DFT results

HSE06-D3(BJ)//r2SCAN+rVV10 run on α-cristobalite SiO2(101) terminated by 4.9 non-geminal single silanol groups per nm², reaction O-AlMe(OiPr)* + O3 → O-AlMe(OCMe2-OOOH)* (oxidant's insertion; following O-H* + AlMe2(OiPr) → O-AlMe(OiPr)* + CH4; the grafted Al is bonded to one O and one OH of the surface), 1.63 nm² cell (remark: not checked against measurements; a lower path may exist; a spin crossing wasn't calculated; one determinant describes ozone poorly; the saddle covers only part of the step) finished: Ea (relative to the adsorbed state) = 0.60 eV, ETS − E(separated reactants) = 0.31 eV
HSE06-D3(BJ)//r2SCAN+rVV10 run on Si(110), with one F on each top Si atom, etch step (*Si)(*SiF)2SiF + MeOH(g) → (*Si)(*SiF)2Si(OCH3) + HF(g) (MeOH replacing F), 1.25 nm² cell (remark: r2SCAN+rVV10 missed its lab check on barriers) finished: forward barrier from the adsorbed state = 1.21 eV, energy of the transition state with respect to the infinitely separated reactants = 0.76 eV, Ea,rev (from adsorbed products) = 0.59 eV, overall energy barrier (largest increase from any state to a subsequent one, including desorption) = 1.21 eV
r2SCAN+rVV10 run on amorphous Si3N4 with 4.3 NH2 and 4.3 NH per 100 Å² of surface, reaction Co(CO)3(NO) → Co(CO)2(NO)* + CO, 1.16 nm² cell (remark: this method missed its lab check on barriers; its edge-sharing tetrahedra may be unusually reactive; one patch of a glass that a learned potential made; the adsorbed and transition states count from slightly different forms of the surface; the slab has a lower form) finished: activation energy Ea referenced to the adsorbed state = 1.11 eV
r2SCAN+rVV10 run on bare Si(001)-2×1 surface, reaction NH3(g) → NH2* + H* (dissociative adsorption; NH2 goes to the Si atom and H to the Ge atom) at neighbouring atoms of two dimers in one row (bare Si and bare Ge), 2.36 nm² cell (remark: this method missed its lab check on barriers; a state with two lone dangling bonds may have a lower, spin-polarized form; the adsorbed state is at another site) finished: Ea (relative to the adsorbed state) = 1.11 eV